{"formula": "the transition state for diffusion of O into the Si/Ti-terminated C54-TiSi2(131) surface", "case": "axes a < b < c, the most weakly bound atom of an adsorbed layer of 9.5 O atoms/nm² (7 per cell), with the others left on the surface, between its most stable site up to 2.15 Å deep and that 2.15 to 4.3 Å deep", "xc": "rev-vdW-DF2", "z(O) − z(top atoms of clean surface) [Å]": -1.69, "nearest O–Si separation [Å]": 1.68, "nearest O–Ti separation [Å]": 1.95, "nearest-neighbor O–O distance between this atom and the rest of the layer [Å]": 3.26, "Bader charge on O [e]": -1.47}